SG4 run on NiS2 (No. 164), with the lattice vectors of NiSe2 finished: density of states within about 0.2 eV of the Fermi energy = 0.527 states/eV per atom, average band velocity magnitude at EF = 3.187 10⁵ m/s
optB86b-vdW run on CuPtAg4 (C2/m) finished: density of states within about 0.2 eV of the Fermi energy = 0.315 states/eV per atom